DFT-r2SCAN gives barium mercury tungsten oxide (Ba2HgWO6) [No. 225] a ΔHf of -2.39 eV/atom.

DFT-PBE predicts that B2 MoW has a ΔHf of -0.01 eV/atom.

r2SCAN+U predicts that magnesium iron oxide (MgFe5O8) [No. 216] has a ΔHf of -1.85 eV/atom.

DFT-PBE gives MnP-type palladium monosilicide [No. 62] a ΔHf of -0.54 eV/atom. In the lab, PdSi (Pnma) shows a formation enthalpy of -57.7 kJ/mol (298 K).